Crystal; Space group; System; Method; Density of states within about 0.4 eV of the Fermi level [states/eV per atom]; Spin polarisation near the Fermi level [%]; Net spin moment of the cell [μB]; Largest spin moment on one atom [μB]
Mn2Al2PbGe; #99; Mo_{Mn} center, 12.5% Mo substitution; DFT-PBE; 0.440; -11.13; 15.85; 2.585